BaGa2As2 [P21/c], neutral Ga vacancy; r2SCAN+rVV10; net magnetic moment of the vacancy supercell relative to the pristine supercell: 0.00 μ_B
monoclinic vanadium oxide V2O3 [C2/c, no. 15], neutral O vacancy; r²SCAN; net magnetic moment of the vacancy supercell relative to the pristine supercell: 0.39 μ_B
hexagonal LaPt3Al2 intermetallic [P6/mmm, no. 191], neutral Al vacancy; r²SCAN; net magnetic moment of the vacancy supercell relative to the pristine supercell: 0.00 μ_B
NiAgSn2 [P-3m1], neutral Sn vacancy; r2SCAN+rVV10; net magnetic moment of the vacancy supercell relative to the pristine supercell: 0.00 μ_B